First-principles data

## Ni at the Σ13 (431)[1̄11] symmetric tilt grain boundary in fcc Cu, Cu substitutional site, 2.2 Å off the boundary plane, 1 solute/0.98 nm²
r2SCAN results
remark: this method missed its lab check
E_seg vs. substitutional solute in bulk Cu (E_seg < 0: segregation favored): 0.06 eV